With a collision-limit estimate on CCSD(T)//PBE0-D3(BJ), we obtain for the gas-phase reaction InI3 → InI2 + I (remark: not checked against measurements) a maximum possible log10 k∞ at 200 °C, k∞ in s⁻¹ of -10.0, a maximum possible log10 k∞ at 300 °C, k∞ in s⁻¹ of -5.2 and a maximum possible log10 k∞ at 400 °C, k∞ in s⁻¹ of -1.9.